Relaxed structures from a DFT study of interstitial H near the interface of HfO2 on In-terminated InAs(001)

They can include metastable forms and reference structures, such as a clean host or a free molecule. Learned potentials proposed many of the starting structures, and made any amorphous part.

A periodic cell (As80H5Hf84In96O190, charge -1), relaxed in HSE06:
455
Lattice="12.2171 12.2171 0 -12.2171 12.2171 0 -0.5656 0.4822 28.2393" pbc="T T T"
O 0.901 12.969 0.048
O -11.318 12.965 0.051
In -6.307 15.513 0.23
In 5.906 15.514 0.234
In -0.158 2.761 0.263
In -0.165 14.986 0.254
In -3.606 6.89 0.412
In -3.606 19.104 0.418
In -2.908 11.897 0.455
In 9.314 11.899 0.454
In -9.337 12.341 0.737
In 2.871 12.34 0.748
In 2.733 6.539 0.777
In 2.739 18.754 0.774
As -1.566 7.963 1.625
As -1.564 20.185 1.618
As 1.211 4.636 1.746
As -4.841 4.917 1.734
As 1.212 16.853 1.737
As -4.843 17.133 1.735
As -4.85 10.796 1.787
As 7.368 10.803 1.786
As -7.698 8.029 1.87
As 4.516 8.032 1.871
As -1.832 13.836 1.854
As 10.385 13.835 1.858
As -7.642 13.91 1.932
As 4.572 13.912 1.933
As 1.319 10.711 2.046
As 1.323 22.931 2.037
In -0.318 6.237 3.226
In -0.316 18.458 3.211
In 2.9 3.24 3.272
In -3.197 9.292 3.263
In 9.023 9.296 3.256
In -3.354 15.512 3.272
In 2.898 15.462 3.27
In 8.865 15.514 3.275
In -6.327 6.35 3.381
In 5.888 6.35 3.381
In -6.24 12.333 3.433
In 5.981 12.34 3.434
In -0.213 12.36 3.383
In 12.008 12.356 3.38
In 2.899 9.285 3.522
In 2.897 21.5 3.512
As 1.355 1.715 4.821
As -1.774 4.735 4.833
As 1.276 7.687 4.843
As 1.358 13.936 4.819
As -1.774 16.963 4.818
As 1.274 19.902 4.834
As 4.347 4.792 4.852
As -4.732 7.83 4.862
As 7.489 7.835 4.854
As -1.772 10.848 4.875
As 10.446 10.847 4.873
As -4.763 13.945 4.887
As 7.457 13.948 4.893
As 4.346 17.009 4.853
As -7.795 10.857 4.966
As 4.432 10.863 4.968
In -0.182 3.228 6.348
In -0.204 9.296 6.346
In -0.186 15.458 6.327
In -0.204 21.509 6.337
In -3.262 6.273 6.389
In 2.81 6.251 6.427
In -6.255 9.324 6.436
In 5.975 9.327 6.437
In -9.374 12.41 6.391
In -3.255 12.39 6.411
In 2.851 12.417 6.389
In 8.972 12.395 6.415
In -6.342 15.463 6.368
In 5.879 15.471 6.372
In -3.258 18.498 6.379
In 2.81 18.475 6.421
As -1.685 1.693 7.892
As -1.723 7.788 7.902
As 4.389 7.796 7.89
As 1.361 10.813 7.861
As -1.688 13.926 7.867
As -7.877 13.954 7.912
As 4.348 13.96 7.917
As -4.813 17 7.883
As 1.268 16.983 7.95
As 7.394 17 7.903
As -1.727 20.016 7.909
As 4.378 20.009 7.901
As 1.344 23.023 7.864
As 1.275 4.759 7.956
As -4.748 10.851 7.969
As 7.484 10.853 7.976
In -0.184 12.338 9.348
In -3.23 15.481 9.335
In -3.214 3.277 9.351
In 5.884 6.289 9.444
In -9.344 9.315 9.442
In 2.88 9.304 9.442
In -6.358 12.387 9.396
In 5.875 12.393 9.399
In -0.183 24.535 9.387
In 2.816 3.242 9.472
In -6.333 6.306 9.469
In -0.208 6.337 9.507
In -3.229 9.27 9.483
In 2.818 15.475 9.459
In -0.224 18.547 9.498
In -3.211 21.505 9.508
As -4.772 13.954 10.792
As 7.453 13.958 10.802
As 1.254 1.673 10.915
As -1.579 10.754 10.914
As 1.276 13.89 10.901
As -1.805 4.822 10.96
As 4.318 4.834 10.972
As -4.785 7.766 11.036
As 1.351 7.854 11.03
As -7.814 10.823 10.962
As 4.426 10.82 10.952
As -1.812 17.024 10.96
As 4.286 17.065 10.994
As -4.799 19.991 11.02
As 1.319 20.078 11.041
As -1.581 22.962 11
In -3.261 12.299 12.149
In 8.97 12.345 12.217
In -6.25 15.518 12.308
In 5.993 15.563 12.296
In -0.241 3.29 12.408
In 2.823 12.349 12.372
In -9.407 12.368 12.382
In -0.291 15.423 12.373
In 2.739 6.246 12.621
In -6.272 9.333 12.558
In 5.936 9.32 12.579
In -3.303 18.496 12.611
In 2.787 18.579 12.632
In -3.206 6.341 12.661
In -0.099 9.363 12.694
In -0.027 21.597 12.769
As 4.49 13.916 13.643
As -7.755 13.915 13.672
As -1.977 13.907 13.731
As 10.215 14.012 13.775
As 7.689 10.83 13.891
As -4.553 10.863 13.872
As 1.236 16.836 14.006
As 1.134 4.72 14.072
As 4.271 7.932 14.14
As -4.886 16.9 14.121
As 7.371 16.897 14.096
As -1.515 7.693 14.17
As -7.92 7.962 14.175
As 1.504 11.028 14.195
As -1.654 19.898 14.171
As -10.744 11.093 14.255
In 5.932 12.333 15.095
In -6.26 12.387 15.109
In -9.248 15.447 15.136
In 3.075 15.394 15.215
In -0.355 12.642 15.283
In -0.464 0.481 15.359
In 5.6 18.283 15.447
In -2.81 9.531 15.475
In 8.395 14.812 15.546
In -3.679 14.946 15.486
In -0.701 17.778 15.511
In -6.652 18.3 15.472
In -2.861 21.732 15.629
In -8.998 9.739 15.93
In 3.235 9.697 15.93
In 0.704 6.899 15.968
O -1.18 23.035 16.044
O 3.911 4.892 16.065
O -1.139 10.832 16.054
O -2.123 16.353 16.116
O 3.922 17.12 16.057
O -7.076 10.829 16.213
O 5.126 10.812 16.231
O -5.53 13.914 16.437
O 6.663 13.858 16.449
O -2.841 4.144 16.615
O -9.542 14.001 16.555
O 2.711 13.954 16.596
O -0.162 2.104 16.795
H -3.29 4.993 16.826
O -0.145 14.193 16.79
H -3.838 9.314 16.854
H 8.233 9.308 16.919
O 9.514 13.789 17.169
O -2.806 13.936 17.189
O 1.589 9.323 17.334
O 1.566 21.497 17.305
O 5.617 6.324 17.634
O -1.162 8.298 17.626
O 5.664 18.533 17.623
O -1.291 20.557 17.594
O -3.717 6.433 17.653
Hf -0.289 10.14 17.749
O -0.428 17.592 17.685
O -3.78 18.752 17.662
Hf -0.29 22.321 17.724
O -0.484 5.268 17.808
O -8.096 9.064 17.794
O 4.129 9.05 17.817
Hf -1.501 15.44 17.816
Hf -1.521 3.228 17.912
Hf -10.76 13.946 18.008
Hf 1.461 13.92 18.028
Hf 3.856 5.292 18.058
Hf 3.888 17.527 18.06
Hf -6.537 10.361 18.158
Hf 5.674 10.359 18.186
O -11.448 11.977 18.287
O 0.799 11.96 18.326
Hf -6.373 14.042 18.264
Hf 5.84 14.033 18.301
O -7.519 15.588 18.324
O 4.713 15.592 18.311
Hf -1.897 6.687 18.521
O -4.675 11.386 18.514
O 7.535 11.386 18.532
O -7.294 12.293 18.484
O 4.913 12.287 18.505
O 2.294 16.152 18.546
Hf -1.976 18.939 18.506
O 2.275 3.921 18.569
O -2.092 10.888 18.624
O 10.118 10.869 18.635
O 2.279 6.548 18.706
O 2.304 18.767 18.681
Hf -3.141 12.715 18.794
Hf 9.09 12.695 18.793
O -5.293 8.87 18.938
Hf -5.091 6.791 18.978
O 6.907 8.878 18.992
Hf -5.143 19.019 18.983
Hf 2.585 8.691 19.102
O -2.467 16.799 19.141
Hf 2.573 20.91 19.069
O 7.578 14.259 19.235
O 0.117 15.312 19.198
O 0.122 3.051 19.265
O -2.436 4.604 19.316
O -4.658 14.242 19.26
Hf 0.779 17.386 19.427
Hf 0.754 5.125 19.477
O -2.182 14.334 19.64
O 10.028 14.342 19.64
O 0.476 9.623 19.693
Hf -3.585 9.956 19.71
Hf 8.629 9.958 19.735
O -9.32 10.607 19.744
O -9.603 13.529 19.659
O 2.626 13.543 19.675
O 0.463 21.847 19.669
O -3.197 7.776 19.838
O 2.91 10.602 19.777
O -3.201 19.997 19.867
O 4.355 5.142 20.04
O -0.443 6.855 20.021
O 4.36 17.361 20.039
O -0.46 19.075 19.977
O -4.993 5.074 20.086
O -4.975 17.295 20.08
O -7.893 7.935 20.184
O 4.327 7.93 20.204
O -6.873 10.456 20.222
O 5.345 10.462 20.25
Hf -8.722 15.449 20.223
Hf 3.494 15.457 20.218
Hf -3.746 15.72 20.313
Hf -11.006 11.516 20.376
Hf 1.218 11.499 20.409
Hf -7.979 12.132 20.443
O -7.155 14.108 20.419
O 5.071 14.12 20.419
Hf 8.459 15.719 20.354
Hf 4.239 12.134 20.466
O -0.486 12.525 20.596
O 11.714 12.522 20.598
O -3.215 11.846 20.73
O 8.997 11.837 20.758
O 2.159 4.881 21.017
O 2.143 17.123 20.98
Hf -0.684 2.365 21.135
O 1.843 7.868 21.128
Hf -0.686 14.598 21.104
O 1.829 20.082 21.094
O -2.001 9.529 21.24
O -2.005 21.744 21.249
Hf -0.052 8.427 21.285
Hf -0.066 20.645 21.26
O -0.281 4.527 21.426
Hf 3.455 6.51 21.422
O -0.291 16.756 21.395
Hf 3.453 18.743 21.405
O -5.341 7.312 21.456
Hf -6.609 8.911 21.491
Hf 5.609 8.908 21.51
O -5.347 19.522 21.481
O -4.551 9.764 21.68
O 7.663 9.76 21.71
O -9.579 12.181 21.805
O 2.64 12.187 21.823
O 1.208 14.741 21.849
O 1.203 2.511 21.875
O -6.421 12.341 21.904
O 5.798 12.357 21.914
O -2.499 3.221 22.016
Hf -3.343 7.957 22.003
O -5.249 15.507 22.023
O -2.496 15.463 21.979
O 6.962 15.518 22.044
Hf -3.348 20.169 22.017
O -3.347 5.857 22.058
Hf -1.655 11.512 22.084
Hf 10.562 11.502 22.095
O -3.344 18.074 22.052
O 0.388 10.455 22.182
O 0.387 22.668 22.169
Hf -5.325 5.321 22.332
O -8.487 15.105 22.268
O 3.725 15.123 22.261
Hf -5.322 17.524 22.326
O -7.228 17.82 22.52
O 4.989 17.845 22.511
Hf -6.705 14.174 22.588
Hf 5.503 14.184 22.608
O -1.051 1.151 22.732
O -1.366 7.452 22.661
O -1.06 13.391 22.706
O -1.361 19.667 22.653
Hf -1.662 5.095 22.819
O -7.999 8.067 22.773
O 4.232 8.05 22.795
Hf -1.66 17.316 22.81
Hf 1.416 4.46 22.9
Hf 1.413 16.686 22.872
O -6.632 10.101 23.23
O 5.571 10.114 23.238
Hf -5.074 11.41 23.164
Hf 7.143 11.41 23.172
Hf -9.887 13.663 23.225
Hf 2.317 13.68 23.226
O 2.721 5.894 23.32
O 2.719 18.114 23.298
O -3.192 12.249 23.413
O 9.026 12.244 23.441
O 0.076 5.629 23.842
O 0.08 17.844 23.83
O -3.621 8.072 23.964
Hf -2.39 14.161 23.989
Hf 9.83 14.16 24
O -3.615 20.283 23.979
O -1.137 3.515 24.146
O -1.382 10.629 24.058
O -8.125 13.261 24.097
O -5.513 13.283 24.081
O 4.083 13.285 24.096
O 6.698 13.288 24.091
O -1.147 15.736 24.133
O -1.381 22.828 24.063
O 1.903 3.158 24.332
O -5.358 5.351 24.344
O 1.884 15.391 24.317
O -5.349 17.569 24.34
Hf 4.515 6.162 24.426
Hf 0.713 10.603 24.387
O -11.194 12.643 24.363
O 1.012 12.649 24.355
Hf 4.507 18.377 24.42
Hf 0.717 22.816 24.38
Hf -7.958 9.259 24.555
Hf 4.258 9.261 24.569
O -2.393 5.746 24.685
O 0.374 8.596 24.708
O -9.478 10.582 24.708
O 2.738 10.589 24.715
O -2.388 17.966 24.682
O 0.381 20.811 24.708
Hf -1.635 7.835 24.803
Hf -1.629 20.059 24.803
O -3.839 15.243 24.895
O 8.379 15.242 24.905
O -4.473 10.541 24.968
O 7.739 10.535 24.974
O -6.466 7.822 25.058
O 5.753 7.825 25.072
O 3.181 7.662 25.273
O 3.182 19.875 25.261
O -8.09 16.779 25.423
O 4.123 16.769 25.403
O -1.585 13.165 25.528
O 10.637 13.161 25.539
Hf -0.642 4.818 25.726
Hf -4.745 8.582 25.72
Hf 7.477 8.578 25.732
Hf -2.617 11.204 25.663
Hf 9.599 11.203 25.662
Hf -0.638 17.036 25.713
Hf -3.968 4.877 25.887
Hf -3.963 17.094 25.881
O -2.536 9.133 26.039
Hf -8.312 12.249 26.001
Hf 3.9 12.254 26.003
Hf -5.217 14.04 25.953
Hf 6.999 14.042 25.961
O -2.532 21.349 26.047
Hf 1.338 7.381 26.113
O -7.189 10.431 26.061
O 5.024 10.435 26.072
Hf 1.342 19.598 26.112
O 1.366 5.349 26.192
O -0.692 6.829 26.248
O 1.368 17.567 26.186
O -0.688 19.045 26.243
Hf 2.54 3.684 26.297
O 0.229 11.122 26.336
Hf -11.871 13.225 26.303
Hf 0.342 13.23 26.3
Hf 2.538 15.9 26.286
O 0.235 23.335 26.334
O -9.788 13.666 26.502
O 2.423 13.673 26.483
O 0.264 3.134 26.583
O -4.133 6.76 26.622
O 0.261 15.352 26.575
O -4.133 18.97 26.63
O -3.995 12.714 26.657
O 8.22 12.713 26.659
O -6.932 13.457 26.68
O 5.28 13.461 26.683
O -2.193 4.351 26.97
O -5.315 15.856 26.973
O 6.897 15.859 26.977
O -2.186 16.566 26.964
H 2.875 6.721 27.43
H 2.881 18.938 27.425
O -5.303 8.9 27.66
O 6.916 8.899 27.669
O -2.13 11.174 27.676
O 10.089 11.176 27.675
O 0.992 8.456 27.759
O 0.995 20.67 27.759
O -8.706 11.497 27.869
O 3.502 11.508 27.869
O -8.817 16.285 27.984
O 3.401 16.287 27.971
In -0.396 10.037 28.201
In -7.037 10.113 28.223
In 5.179 10.118 28.227
In -0.393 22.254 28.195
